{"compound": "Sn2InCu", "space_group": "#123", "method": "OFR2", "density of states within about 0.4 eV of the Fermi energy [states/eV per atom]": 0.426}
{"compound": "Pt2RbSe3", "space_group": "#166", "system": "S_Se center, 1 in every 12 substituted", "method": "r²SCAN", "substitution energy E_sub [eV]": -0.11}
{"compound": "WTaS3Te", "system": "Br_Te center in a sheet, 1 in every 6 substituted", "method": "r²SCAN+D3(BJ)", "density of states within about 0.4 eV of the Fermi energy [states/eV per atom]": 0.403}
{"compound": "lithium tetraiodogallate", "space_group": "#82", "system": "neutral V_Li center, supercell of 48 atoms", "method": "B3PW91", "theoretical maximum gap around the Fermi energy [eV]": 3.267, "net spin magnetization integrated over the cell [μB]": 1, "maximum local spin moment [μB]": 0.134}